Calculated properties

formula & case & method & remark & energy of adsorption, negative when adsorption is favorable [eV] \\
\hline
BMe3 adsorbed on α-cristobalite SiO2(101) with 2.4 OSiMe3 and 2.4 OH per nm² & associative (non-dissociative) adsorption at 0.61 nm⁻² & ωB97M-V//r2SCAN+rVV10 & not checked against measurements; one of several forms of this termination & -0.48 \\